- MoN₃Y (P2₁/m): optB86b-vdW electron band mass 0.86 m_0
- Br₅ClLiNaPb₂ (P1): DFT-r2SCAN electron band mass 1.15 m_0